Simulation summary

compound  space group  system  functional  result
ordered AlAs₀.₆Sb₀.₄  R3m, No. 160  -  HISS  theoretical minimum direct energy gap 1.687 eV
Mg₂Cd₃S₃Se₂  R3m, No. 160  +3% biaxial strain in the (0001) plane, other dimensions held  HSE06  theoretical minimum direct energy gap 1.879 eV; energy relative to the unstrained structure 17.16 meV/atom; average in-plane stress (σxx + σyy)/2 (tensile > 0) 3.352 GPa
AgZnSO4F  C2/c  -  GGA-PBEsol  theoretical minimum direct energy gap 2.467 eV
ScInAl₂N₄  I4̄, No. 82  -  HSE06  theoretical minimum direct energy gap 3.987 eV